compound, system, method, remark, ²⁵Mg isotropic hyperfine coupling constant [MHz], axial component b of the ²⁵Mg hyperfine tensor (A_∥ = A_iso + 2b) [MHz]
magnesia, "V(Mg), charge +2, spin 2, about D4h symmetry, nucleus: Mg with 6 O at 2.00 to 2.25 Å, 2.25 Å from the atom with the most spin, mean of 4 alike", PBEsol on HSE06 geometries, "HSE06, which gave the structure, may spread the hole too far; not a gapped ground state in this method; the isotropic part lacks core polarization", 0.73, -0.13